MgZr3 (space group I4/mmm), under biaxial strain of +0.75% in the (001) plane / r²SCAN+D3(BJ) (remark: doubtful: the average over energy may be far from the value at the Fermi level itself, and can even change the other way) / density of states N(E) averaged over approximately E_F ± 0.2 eV: 0.757 states/eV per atom
Ti2V3CN4 (space group P-6m2), in the Ti2Nb3CN4 lattice / DFT-HSE06 / density of states N(E) averaged over approximately E_F ± 0.2 eV: 0.267 states/eV per atom / spin polarization near the Fermi level: 40.06 % / maximum site-projected spin moment: 0.469 μB
HfGe2 (space group Cmcm) / OFR2 / density of states N(E) averaged over approximately E_F ± 0.2 eV: 0.276 states/eV per atom
Hf2CoCuGe2 (space group P3m1) / r²SCAN-L / density of states N(E) averaged over approximately E_F ± 0.2 eV: 0.248 states/eV per atom
orthorhombic Ti3Sn / AM05 / density of states N(E) averaged over approximately E_F ± 0.2 eV: 1.122 states/eV per atom
Ta2NbCN2 (space group Pm), +1.5% shear strain between [100] and [010] / DFT-HSE06 / density of states N(E) averaged over approximately E_F ± 0.2 eV: 0.166 states/eV per atom / elastic strain energy: 1.350 meV per atom / shear component of the stress tensor: 2.477 GPa
Sr2Ir2AlSi (space group P4mm) / HSE12 / density of states N(E) averaged over approximately E_F ± 0.2 eV: 0.408 states/eV per atom / G_H: 40.69 GPa / VRH Young's modulus: 94.10 GPa / second-order elastic constant C11: 181.9 GPa / second-order elastic constant C12: 45.71 GPa / second-order elastic constant C13: 20.31 GPa
SrAg2GaSn (space group I4mm) / AM05 / density of states N(E) averaged over approximately E_F ± 0.2 eV: 0.434 states/eV per atom
Ta2W4Mo (space group R-3m) / rVV10 / density of states N(E) averaged over approximately E_F ± 0.2 eV: 0.400 states/eV per atom
MgHg3S2Se2 (space group R3m) / DFT (LDA) / density of states N(E) averaged over approximately E_F ± 0.2 eV: 0.431 states/eV per atom
Pd7Al (space group Fm-3m), on the lattice of Ag7Al / DFT-HSE06 / density of states N(E) averaged over approximately E_F ± 0.2 eV: 1.085 states/eV per atom
Ir2InGe (space group P4/mmm) / DFT-PBEsol / density of states N(E) averaged over approximately E_F ± 0.2 eV: 0.265 states/eV per atom / mean Fermi velocity ⟨v_F⟩: 7.678 10⁵ m/s / G_H: 53.52 GPa / VRH Young's modulus: 148.1 GPa / second-order elastic constant C11: 370.7 GPa / second-order elastic constant C12: 113.4 GPa
MgYPdGa (space group F-43m) / DFT-r2SCAN / density of states N(E) averaged over approximately E_F ± 0.2 eV: 0.468 states/eV per atom / mean Fermi velocity ⟨v_F⟩: 6.696 10⁵ m/s / direction-averaged ω_p: 5.583 eV / direction-averaged resistivity scaling figure of merit (ρ_0λ): 11.35 10⁻¹⁶ Ω m²
HfNi6Sn (space group P4/mmm) / optB88-vdW / density of states N(E) averaged over approximately E_F ± 0.2 eV: 0.379 states/eV per atom
CaCoSn (space group P4/nmm) / v2-sregTM / density of states N(E) averaged over approximately E_F ± 0.2 eV: 0.761 states/eV per atom / spin polarization near the Fermi level: -7.13 % / maximum site-projected spin moment: 1.103 μB
Hf3ZrB2S2 (space group P3m1) / DFT-r2SCAN / density of states N(E) averaged over approximately E_F ± 0.2 eV: 0.363 states/eV per atom